DFT results

| compound | symmetry | method | result |
|---|---|---|---|
| hexagonal As<sub>3</sub>Ge<sub>3</sub>Y<sub>10</sub> | P-62m, hexagonal | r2SCAN | electron occupation of the 4s subshell per arsenic atom 1.5; occupied As 4s band centre relative to E<sub>F</sub> -11.45 eV; electron occupation of the 4p subshell per arsenic atom 3.8; occupied As 4p band centre relative to E<sub>F</sub> -3.50 eV |
| Tl3InSb2Se6 | C2/m | r2SCAN+rVV10 | electron occupation of the 5s subshell per antimony atom 1.9; occupied Sb 5s band centre relative to the VBM -8.16 eV; electron occupation of the 5p subshell per antimony atom 2.4; electron occupation of the 4p subshell per selenium atom 4.5; occupied Se 4p band centre relative to the VBM -2.64 eV |
| orthorhombic GaNb<sub>2</sub>Ni<sub>3</sub> | Fmmm, orthorhombic | r2SCAN | electron occupation of the 4p subshell per gallium atom 2.5; occupied Ga 4p band centre relative to E<sub>F</sub> -3.47 eV |
| monoclinic CeK<sub>3</sub>Pu<sub>2</sub>Se<sub>6</sub> | C2/m, monoclinic | r2SCAN+rVV10 | electron occupation of the 5f subshell per plutonium atom 5.3; occupied Pu 5f band centre relative to the VBM -1.13 eV; electron occupation of the 4p subshell per selenium atom 4.7; occupied Se 4p band centre relative to the VBM -2.77 eV |
| tetragonal PdPt<sub>9</sub>Zr<sub>2</sub> | P4/mmm, tetragonal | r2SCAN | electron occupation of the 4d subshell per zirconium atom 2.9; occupied Zr 4d band centre relative to E<sub>F</sub> -3.77 eV; electron occupation of the 4d subshell per palladium atom 9.3; occupied Pd 4d band centre relative to E<sub>F</sub> -2.42 eV; electron occupation of the 5d subshell per platinum atom 8.9; occupied Pt 5d band centre relative to E<sub>F</sub> -3.48 eV |
| triclinic C<sub>12</sub>H<sub>11</sub>BrO<sub>4</sub> | P-1, triclinic | r2SCAN+rVV10 | electron occupation of the 4p subshell per bromine atom 5.1; occupied Br 4p band centre relative to the VBM -2.51 eV |
| tetragonal LaMgZr<sub>2</sub> | P4mm, tetragonal | r2SCAN | electron occupation of the 5d subshell per lanthanum atom 2.7; occupied La 5d band centre relative to E<sub>F</sub> -1.23 eV; electron occupation of the 4f subshell per lanthanum atom 0.1; occupied La 4f band centre relative to E<sub>F</sub> -0.70 eV; electron occupation of the 4d subshell per zirconium atom 3.1; occupied Zr 4d band centre relative to E<sub>F</sub> -1.40 eV |
| tetragonal Ag<sub>3</sub>Ca<sub>2</sub>Sn<sub>4</sub>Zn | P-4m2, tetragonal | r2SCAN | electron occupation of the 5p subshell per tin atom 3.4; occupied Sn 5p band centre relative to E<sub>F</sub> -2.63 eV |
| Fe3PdP2 | Pmc21 | r2SCAN | electron occupation of the 3d subshell per iron atom 6.9; occupied Fe 3d band centre relative to E<sub>F</sub> -2.41 eV; electron occupation of the 4d subshell per palladium atom 9.1; occupied Pd 4d band centre relative to E<sub>F</sub> -3.83 eV; electron occupation of the 3p subshell per phosphorus atom 3.7; occupied P 3p band centre relative to E<sub>F</sub> -5.46 eV |
| orthorhombic CsGaS<sub>3</sub>Yb | Cmcm, orthorhombic | r2SCAN+rVV10 | electron occupation of the 5p subshell per cesium atom 6.0; occupied Cs 5p band centre relative to E<sub>F</sub> -10.07 eV; electron occupation of the 5d subshell per ytterbium atom 1.6; electron occupation of the 4f subshell per ytterbium atom 13.8; occupied Yb 4f band centre relative to E<sub>F</sub> -0.38 eV; electron occupation of the 4s subshell per gallium atom 0.9 |
| rhombohedral La<sub>2</sub>PtRh<sub>3</sub> | R-3m, rhombohedral | r2SCAN | electron occupation of the 5d subshell per lanthanum atom 2.2; occupied La 5d band centre relative to E<sub>F</sub> -2.92 eV; electron occupation of the 4f subshell per lanthanum atom 0.2; occupied La 4f band centre relative to E<sub>F</sub> -2.07 eV; electron occupation of the 4d subshell per rhodium atom 8.3; occupied Rh 4d band centre relative to E<sub>F</sub> -2.39 eV |
| orthorhombic CoIrRuV | Pmmm, orthorhombic | r2SCAN | electron occupation of the 5d subshell per iridium atom 7.9; occupied Ir 5d band centre relative to E<sub>F</sub> -3.66 eV |
| tetragonal ScSe<sub>5</sub>Y<sub>4</sub> | I4/mmm, tetragonal | r2SCAN | electron occupation of the 4d subshell per yttrium atom 2.2; electron occupation of the 3d subshell per scandium atom 1.9; occupied Sc 3d band centre relative to E<sub>F</sub> -2.90 eV; electron occupation of the 4p subshell per selenium atom 4.6; occupied Se 4p band centre relative to E<sub>F</sub> -5.28 eV |
| orthorhombic AlGeSc | Cmcm, orthorhombic | r2SCAN | electron occupation of the 3d subshell per scandium atom 1.9; occupied Sc 3d band centre relative to E<sub>F</sub> -2.04 eV; electron occupation of the 3p subshell per aluminum atom 2.1; occupied Al 3p band centre relative to E<sub>F</sub> -4.40 eV; electron occupation of the 4s subshell per germanium atom 1.3; occupied Ge 4s band centre relative to E<sub>F</sub> -8.94 eV |
| hexagonal Sc<sub>5</sub>Sn<sub>3</sub>Zn | P6<sub>3</sub>/mcm, hexagonal | r2SCAN | electron occupation of the 5p subshell per tin atom 3.4; occupied Sn 5p band centre relative to E<sub>F</sub> -2.47 eV |
| orthorhombic HfScZr<sub>14</sub> | Amm2, orthorhombic | r2SCAN | electron occupation of the 3d subshell per scandium atom 1.9; occupied Sc 3d band centre relative to E<sub>F</sub> -1.21 eV; electron occupation of the 5d subshell per hafnium atom 2.9; occupied Hf 5d band centre relative to E<sub>F</sub> -1.41 eV; electron occupation of the 4d subshell per zirconium atom 3.1; occupied Zr 4d band centre relative to E<sub>F</sub> -1.39 eV |